First-principles data

* non-crystalline Zr₂Al₂O₇, reaction Zr-O + H2 → Zr-H + H-O of one molecule with one Zr-O bond, one reaction site selected for a low transition state, bond length 2.12 Å, 6 O on the attacked Zr, 2 Al and 1 Zr on the leaving O, angles to that bond at O of 108° and 130°: transition-state theory on r2SCAN+rVV10 (remark: not checked against measurements; a learned potential made the glass; the search is unsure in glasses with a metal; rough, as the saddle's unstable mode wasn't resolved; the attacked bond doesn't fully break; no tunnelling or back reaction) lg k at 400 °C (rate constant k in s⁻¹, reactant molecule already beside the bond) 7.4, common logarithm of the rate per bond in s⁻¹ at sorption equilibrium with 1 bar of gas at 400 °C -2.7, lg k at 900 °C (rate constant k in s⁻¹, reactant molecule already beside the bond) 9.6, common logarithm of the rate per bond in s⁻¹ at sorption equilibrium with 1 bar of gas at 900 °C 1.1
* Co in Fm-3m, Cu-C pair (Cu on Co's site and interstitial C), 108-site supercell, 1.93 Å apart, sharing 4 host neighbours, C beside 5 Co: PBEsol on rescaled r2SCAN geometries (remark: not checked against measurements) binding energy of the complex (positive if association is favoured) -0.310 eV
* amorphous ternary oxide containing indium and gallium in a mole ratio of 1 to 1, In atom (bonded to 5 O; 3.64 Å from the defect) at an O vacancy with one H 2.4 Å away (charge -1; as H on metal; the missing O was bonded to 1 In and 2 Ga; the metals nearest to the vacant site are Ga at 1.3 Å, In at 1.9 Å, Ga at 2.2 Å, Ga at 3.6 Å and In at 3.6 Å): LAK on r2SCAN geometries (remark: such values missed their lab check, which had only other elements; a learned potential made the glass; metals trap two of the electrons, and in HSE06 such forms are almost never as stable as charge +1) C_Q (e²qQ/h) of ¹¹⁵In -225 MHz
* SiH2I2 adsorbed on bare bixbyite In2O3(111), coverage 0.56 per nm², intact: r2SCAN+rVV10 (remark: at best metastable, as a reacted form is lower in r2SCAN+rVV10) sum of the net atomic Bader charges over the adsorbate 0.26 e, adsorbate-induced shift of the vacuum level 0.41 eV
* c-BN, Fe on the B site, charge 0, spin 5/2, about Td symmetry, nucleus: N with 3 B at 1.53 Å and 1 Fe at 1.81 Å, 1.81 Å from the atom with the most spin, mean of 4 alike: hybrid DFT (HSE06) ¹⁴N isotropic hyperfine coupling constant 2.12 MHz, ¹⁴N dipolar HFCC A_dip (A∥ = A_iso + 2A_dip) 1.75 MHz, ¹⁴N quadrupole coupling constant e²qQ/h -1.68 MHz, EFG asymmetry parameter η 0.00, integrated spin magnetization in the atom's Voronoi volume 0.175 electrons, s-orbital spin population in the atom's PAW sphere 0.005 electrons
* hydroxyl-terminated hexagonal La₂O₃(0001) with a surface OH density of 10.0 nm⁻², F atom (bonded to 3 La of the surface) of reacted F2 (split into 2 × F (on La)), surface coverage 0.83 nm⁻²: PBEsol ΔSCF on r2SCAN+rVV10 geometries (remark: not checked against measurements; one of several forms of this termination; the surface is metastable, as it has a lower form; other products may be lower; a little less sure, as it converged slowly) F 1s core-level shift (CLS) from F bonded to F in the free F₂ molecule -9.35 eV
* gaseous TiCl3(dmae), name: trichloro(2-dimethylaminoethoxo)titanium: binary-encounter-Bethe (BEB) theory on Hartree-Fock orbitals with an ωB97M-V threshold (remark: not checked against measurements) Maxwellian electron-impact ionization rate coefficient at Te = 2 eV 3.5e-16 m³/s, Maxwellian electron-impact ionization rate coefficient at Te = 3 eV 3.5e-15 m³/s, Maxwellian electron-impact ionization rate coefficient at Te = 5 eV 2.7e-14 m³/s, Maxwellian electron-impact ionization rate coefficient at Te = 10 eV 1.6e-13 m³/s
* hydroxylated α-cristobalite SiO₂(101) with 4.9 single silanols per nm², reaction O-SbCl2* + H2S → O-SbCl(SH)* + HCl (co-reactant's ligand exchange; following O-H* + SbCl3 → O-SbCl2* + HCl; the grafted Sb is bonded to one O of the surface), 1.63 nm² supercell: RPBE//r2SCAN+rVV10 (remark: r2SCAN+rVV10 missed its lab check on barriers; a higher saddle may lie on the way) Ea from the adsorbed state 0.76 eV, relative energy of the transition state (zero = separated reactants) 0.68 eV, backward barrier from the adsorbed products 0.36 eV, energetic span δE, max(Ej − Ei) with state j after state i, desorption included 0.76 eV
* adsorbed Ru(CO) on Ru(10-15) with preadsorbed O at 11.8 atoms/nm², supercell area of 1.35 nm²: r2SCAN+rVV10//rev-vdW-DF2 (remark: the same calculation in rev-vdW-DF2 missed its lab check on clean surfaces; the layer rearranges into a higher form than its reference, and a lower one may exist; the search may have missed a lower arrangement of the layer) formation energy relative to Ru(s), CH₄(g), H₂O(g) and H₂(g) 1.65 eV, ΔΔE_ads vs. clean surface (positive = weaker binding) 0.46 eV
* amorphous In-Ga-Zn oxide (In:Ga:Zn = 5:1:6), O atom (bonded to 3 In and 1 Zn; 2.47 Å from the defect) at two interstitial H from a split H2 (charge 0; as one H on metal and a hydroxyl; the metals nearest to either H are Zn at 1.7 Å, Zn at 1.8 Å, In at 2.7 Å, Zn at 2.7 Å and Zn at 2.7 Å): DFT (r2SCAN) (remark: not checked against measurements; a learned potential made the glass; with the core hole its sign may differ) O 1s BE shift (initial state only) vs. mean O BE of the defect-free film 0.15 eV, initial-state O 1s core-level binding energy shift relative to the same atom in the defect-free structure -0.09 eV
* amorphous ternary oxide containing gallium and zinc in a mole ratio of 1 to 2, O atom (bonded to 1 Ga and 3 Zn; 2.64 Å from the defect) at interstitial H (charge +1; as a hydroxyl; nearest metals Ga at 2.2 Å, Ga at 2.4 Å, Zn at 2.5 Å, Zn at 2.7 Å and Zn at 2.9 Å): LAK on r2SCAN geometries (remark: such values missed their lab check; a learned potential made the glass) nuclear quadrupole coupling constant C_Q of ¹⁷O -3.02 MHz
* the reaction Ir(CH2CHCHCH2)(Cp)* → Ir(CH2CHCHCH2)* + (Cp)* on Ir(111) precovered with 5.6 CO per nm², 1.61 nm² cell: harmonic transition-state theory on optB88-vdW//rev-vdW-DF2 (remark: the same calculation in rev-vdW-DF2 missed its lab check on clean surfaces' barriers; any barrier to entering the layer is left out; the saddle is mainly another motion than the bond's breaking; may be too fast, as any rise to the separated fragments isn't counted) decadic logarithm of the reactive sticking coefficient at 300 °C in the absence of blocking by the layer -5.3